TaNi$_2$ (No. 63), on the lattice of TaPt2; LDA; DOS within ~0.4 eV of E$_F$ 0.553 states/eV per atom
SiO2 (C2221), at 4 GPa; HSE06; computed electronic band gap 7.76 eV [experimental value: SiO2 (phase not stated) at ambient pressure: band gap 9.0 eV (300 K)]
TiW$_3$B$_4$ (No. 25); rev-vdW-DF2; computed electronic band gap 0.00 eV
Rb$_2$KAlF$_6$ (No. 164); PBEsol; compression modulus 14 GPa